| compound | space group | theory | result |
|---|---|---|---|
| Ta6AlSn | Pm-3, cubic | DFT (r2SCAN) | main component V_zz of the EFG tensor at Ta -11.0 ×10²¹ V/m²; η_Q(Ta) 0.70; size of the Ta NMR quadrupolar coupling C_Q 841 MHz; highest zero-field quadrupole resonance frequency of the Ta nuclei 171 MHz; main component V_zz of the EFG tensor at Al 0.00 ×10²¹ V/m²; main component V_zz of the EFG tensor at Sn 0.00 ×10²¹ V/m² |
| Rb2In2Sb2O | C2/m, monoclinic | r²SCAN+rVV10 | ΔE(VB1–VB2) 0.04 eV |
| CuZn | Pnma, orthorhombic | DFT (r2SCAN) | plasma energy 8.86 eV; RMS Fermi velocity 11.5 ×10⁵ m/s; bulk resistivity × electron mean free path 7.58 ×10⁻¹⁶ Ω m²; minimum plasma energy ħω_p 8.37 eV; maximum plasma frequency 9.64 eV; product of resistivity and electron mean free path along the most favourable axis 6.86 ×10⁻¹⁶ Ω m² |
| Ba2Ir2SnSi | P4mm, tetragonal | r²SCAN+rVV10 | inverse volume compressibility 22.3 GPa |
| C18H6S3 | P21 | r²SCAN+rVV10 | mean Bader charge on carbon atoms -0.05 e; mean Bader charge on hydrogen atoms 0.07 e; mean Bader charge on sulfur atoms 0.18 e |
| RuPt6Zn | P4/mmm | hybrid DFT (HSE06) | theoretical bandgap energy 0.00 eV |
| Co2Ge (dicobalt germanide) | Pnma, orthorhombic | DFT (r2SCAN) | ⟨V_Bader⟩(Co) 10.8 Å³; ⟨V_Bader⟩(Ge) 12.5 Å³ |
| Ba2Au3Bi | Fmmm, orthorhombic | DFT (r2SCAN) | ρλ along the worst axis 235 ×10⁻¹⁶ Ω m² |
| Rb3Ce(PO4)2 | P-3m1 | r²SCAN+U | main component V_zz of the EFG tensor at P -2.74 ×10²¹ V/m²; η_Q(P) 0.00 |
| Ba4MnAs4 | P42/nmc, tetragonal | r²SCAN+rVV10 | ⟨V_Bader⟩(Ba) 30.1 Å³; ⟨V_Bader⟩(Mn) 13.4 Å³; ⟨V_Bader⟩(As) 41.6 Å³ |
| MnCo2GaN | P4/mmm, tetragonal | DFT (r2SCAN) | wavelength of the reflectance dip 500 nm; reflectance at the local minimum of the reflection spectrum 36 % |
| Hf2Zr4C3S3 | C2/c | DFT (r2SCAN) | minimum Hf–C interatomic distance 2.29 angstrom; minimum Zr–C interatomic distance 2.32 angstrom; minimum Hf–S interatomic distance 2.67 angstrom |